CrNiRhIr (Pmm2), 193Ir Mössbauer spectrum
functional: r2SCAN meta-GGA
iridium quadrupole splitting Δ: 1.61 mm/s
main component V_zz of the EFG tensor at Ir: 10.3 ×10²¹ V/m²
electric field gradient asymmetry η at the iridium nucleus: 0.26

Sc2AuGe (P21/m)
functional: r2SCAN meta-GGA
main component V_zz of the EFG tensor at Au: -14.0 ×10²¹ V/m²
electric field gradient asymmetry η at the gold nucleus: 0.97
absolute value of the nuclear quadrupole coupling constant of gold: 185 MHz
Au NQR frequency ν_NQR (highest line): 106 MHz
main component V_zz of the EFG tensor at Ge: 0.46 ×10²¹ V/m²
electric field gradient asymmetry η at the germanium nucleus: 0.81